HSEsol predicts that BaZn2O3 [Immm] has an E_form of -2.0 eV atom⁻¹.
r2SCAN predicts that an interstitial S atom in C6Ti5V [No. 12] has a difference in total cell magnetic moment (with minus without one interstitial S atom) of 0.00 μB.
r2SCAN predicts that SrAg2O2 [I41/amd] (no spin) has an E_form of -1.3 eV atom⁻¹.
r2SCAN gives the neutral Fe vacancy in Fe3Pt7 [No. 12] a change in total cell magnetization due to one vacancy of -3.41 μB.
r2SCAN predicts that Zr3BN [Cmcm] has a density of 6.60 g/cc, an E_hull (compound itself excluded from the hull) of 74 meV/atom, a cohesive energy E_c of 6.68 eV atom⁻¹ and a DOS(E_F) of 0.54 per eV per atom.
r2SCAN gives SrNb2O6 [P21/c] a magnetic moment of 0.0 μ_B/atom.
HSE06 gives Ba2O6TeZn [No. 12] a theoretical min. direct gap of 3.95 eV.
r2SCAN predicts that PSe4Th5 [No. 139] has a magnetic moment of 0.0 μ_B/atom.
DD-r2SCANH gives wurtzite BeO [P63mc] a DD-r2SCANH minimum direct gap minus fundamental gap of 0.00 eV.
r2SCAN predicts that a (10-14)-oriented surface of GeLaZn [No. 194] has a work function φ of 3.4 eV.
r2SCAN gives AlIn3O6 [No. 148] an electronic dielectric permittivity ε_el (r2SCAN meta-GGA) of 3.97.
r2SCAN predicts that Al4HfMo2 [No. 139] has an E_form of -0.4 eV atom⁻¹.
r2SCAN gives Mg8Hg3ReS12 [P1] a maximum local moment m_max of 2.63 μB, a μ_0M_s of 0.00 T and a FM stabilisation energy against the most favourable competing order of -16 meV per magnetic atom.
r2SCAN predicts that MnGaGe [P4/nmm] has an average energy of a set of vacancies of 0.92 eV.
r2SCANh gives La8YCu7O24 [Pm-3m] a theoretical E_g of 0.5 eV.
r2SCAN+rVV10 predicts that CdCu2SSe3Si [No. 31] has a magnetic moment of 0.0 μ_B/atom.
the study of adsorption in HSE06+D4 (starting from r2SCAN's structures) gives a (010)-oriented surface of ε-vanadyl phosphate [No. 9] (slab: large) a ΔE_ads(H2O) at the HSE06-D4 level of -1.82 eV.
r2SCAN predicts that Ba5O6Y [No. 12] has a theoretical E_g of 0.0 eV.
r2SCAN predicts that Co2In3La9 [No. 164] has a magnetic moment of 0.0 μ_B/atom.
r2SCAN gives a (011)-oriented surface of silver ditungstate (Ag2W2O7) [No. 2] an E_surf of 0.5 J m-2.
r2SCAN+D4 gives CY3 [No. 164] a compression modulus of 59 GPa.
the Wannier-Mott model (on r2SCAN's masses and permittivity) gives hexagonal GaInO3 [No. 194] (remark: by the Wannier-Mott model) a theoretical electron–hole binding energy counted in the optical gap E_opt of 0.18 eV.
r2SCAN+U gives MoO3Y [No. 148] an E_form of -2.9 eV atom⁻¹.
r2SCAN predicts that Mg2Na2O3 [No. 14] has a G of 41 GPa and a Young's modulus (Y) of 105 GPa.
r2SCAN+U gives Ba2O11V3Y [No. 14] an average volume per atom of 15 Å3/atom.
r2SCAN predicts that La2ZnTiO6 [P21/c] has an E_form of -3.3 eV atom⁻¹.
r2SCAN gives a (100)-oriented surface of LiNbO6U [No. 14] an E_surf of 0.3 J m-2.
HSE06 predicts that O6PdSrTe [No. 149] has a theoretical min. direct gap of 3.47 eV and a theoretical band gap with SOC of 3.38 eV.
r2SCAN gives a (22-1)-oriented surface of N2O3Zr8 [No. 12] an E_surf of 1.8 J m-2.
HSE06 gives BiCaO6SrTb [No. 2] (remark: 4f levels left out) a theoretical E_g of 3.7 eV.
r2SCAN+rVV10 predicts that Br6Tl2Zr [No. 148] has an E_form of -1.4 eV atom⁻¹.
r2SCAN+rVV10 gives C5Ca4FeNi2 [No. 12] an average volume per atom of 16 Å3/atom.